First-principles data

crystal & space group & system & theory & nearest-neighbour Rh–O distance, charge state +3 [Å] & Rh displacement from the ideal lattice site, charge state +3 [Å] & nearest-neighbour Rh–O distance, charge state +2 [Å] & Rh displacement from the ideal lattice site, charge state +2 [Å] & nearest-neighbour Rh–O distance, charge state +1 [Å] & Rh displacement from the ideal lattice site, charge state +1 [Å] \\
\hline
indium gallium zinc oxide & R3m, rhombohedral & Rh(Zn) & r2SCAN & 1.85 & 0.19 & 1.92 & 0.21 & 2.03 & 0.17 \\